When Hf$_{6}$C in R$\bar{3}$, #148 is calculated with DFT-r2SCAN, the E$_{form}$ is -0.28 eV atom⁻¹.